DFT results

Cu3Ag3In2 (R-3m, no. 166), biaxial ε∥ = -1.5%, (10-10) plane | PET-OMat-S (machine-learned potential) | volume: 17 Å³/atom
MnRuGe (P63/mmc, no. 194) | PBEsol (remark: without LO-TO splitting) | top optical phonon: 276 cm-1
Hf5Mn4Cu (P4/mmm), -1.2% uniaxial strain along [110] | HSE06 | net moment: 0.5 μB/atom
Ni2Se3 (R-3m, no. 166) | rVV10 | volume: 18 Å³/atom